First-principles data

crystal, system, method, remark, ¹¹⁵In C_Q [MHz]
a-In2O3, "In atom (bonded to 6 O at 2.06 to 2.37 Å), quenched structure 2, no defects", r2SCAN with semicore states, "such values missed their lab check, which had only other elements; a learned potential made the glass", 219
"amorphous mixed oxide of indium, gallium and zinc in the atomic proportions 2:1:1", "In atom (bonded to 5 O; 3.66 Å from the defect) at interstitial H (charge +1; as a hydroxyl; nearest metals In at 2.6 Å, Ga at 2.6 Å, In at 2.7 Å, Ga at 2.8 Å and In at 2.8 Å)", LAK on r2SCAN geometries, "such values missed their lab check, which had only other elements; a learned potential made the glass", -126